At the DFT-r2SCAN level, Zn2Ag3 [C2/m] shows a mean separation ⟨d⟩ between zinc and its 12 closest neighbors of 2.827 angstrom.